crystal  symmetry  case  method  remark  result
monoclinic V2ScAgO7  C2, monoclinic  T = 300 K  DFT-r2SCAN  -  a-axis phonon thermal conductivity κ_ph 1.4 W m-1 K-1; phonon thermal conductivity along b 1.1 W m-1 K-1; κ_L along c 1.7 W m-1 K-1
tetragonal AlLaSrO4  I4mm, tetragonal  T = 600 K  DFT-r2SCAN  -  lattice component of thermal conductivity (κ_l) 4.7 W m-1 K-1; phonon thermal conductivity of the isotopically pure crystal 4.7 W m-1 K-1; lattice thermal conductivity at a grain size of 100 nm 3.6 W m-1 K-1; phonon thermal diffusivity D_ph 1.5 mm²/s; isochoric heat capacity Cv 3.06 MJ/(m³ K); heat-capacity-weighted mean anharmonic linewidth relative to frequency (%) 5.1
sigma-phase AlNb2  -  T = 600 K  DFT-r2SCAN  metallic, and in good metals electrons carry most of the heat; the lattice part leaves out scattering by electrons, so may be too high  a-axis phonon thermal conductivity κ_ph 7.5 W m-1 K-1; phonon thermal conductivity along b 7.5 W m-1 K-1; κ_L along c 10 W m-1 K-1
monoclinic Sn2Zn2SbAs3  C2, monoclinic  T = 600 K  r2SCAN+rVV10  -  lattice component of thermal conductivity (κ_l) 5.9 W m-1 K-1; phonon thermal conductivity of the isotopically pure crystal 5.9 W m-1 K-1; lattice thermal conductivity at a grain size of 100 nm 3.1 W m-1 K-1; phonon thermal diffusivity D_ph 3.8 mm²/s; isochoric heat capacity Cv 1.55 MJ/(m³ K); heat-capacity-weighted mean anharmonic linewidth relative to frequency (%) 2.4
Ag2MnGeS4  I-4  at 300 K  DFT-r2SCAN  -  lattice component of thermal conductivity (κ_l) 0.67 W m-1 K-1; phonon thermal conductivity of the isotopically pure crystal 0.67 W m-1 K-1; lattice thermal conductivity at a grain size of 100 nm 0.58 W m-1 K-1; phonon thermal diffusivity D_ph 0.39 mm²/s; isochoric heat capacity Cv 1.72 MJ/(m³ K); heat-capacity-weighted mean anharmonic linewidth relative to frequency (%) 5.2
Mg2SnSiP4  I-4  at 600 K  DFT-r2SCAN  -  a-axis phonon thermal conductivity κ_ph 7.7 W m-1 K-1; phonon thermal conductivity along b 7.7 W m-1 K-1; κ_L along c 7.5 W m-1 K-1
monoclinic Zn2TeO5  C2/c, monoclinic  T = 300 K  DFT-r2SCAN  -  lattice component of thermal conductivity (κ_l) 3.4 W m-1 K-1; phonon thermal conductivity of the isotopically pure crystal 3.4 W m-1 K-1; lattice thermal conductivity at a grain size of 100 nm 2.7 W m-1 K-1; phonon thermal diffusivity D_ph 1.2 mm²/s; isochoric heat capacity Cv 2.83 MJ/(m³ K); heat-capacity-weighted mean anharmonic linewidth relative to frequency (%) 3.0
monoclinic IrTiSr2O6  C2/m, monoclinic  T = 600 K  DFT-r2SCAN  metallic, and in good metals electrons carry most of the heat; the lattice part leaves out scattering by electrons, so may be too high  lattice component of thermal conductivity (κ_l) 2.3 W m-1 K-1; phonon thermal conductivity of the isotopically pure crystal 2.3 W m-1 K-1; lattice thermal conductivity at a grain size of 100 nm 2.2 W m-1 K-1; phonon thermal diffusivity D_ph 0.72 mm²/s; isochoric heat capacity Cv 3.23 MJ/(m³ K); heat-capacity-weighted mean anharmonic linewidth relative to frequency (%) 6.8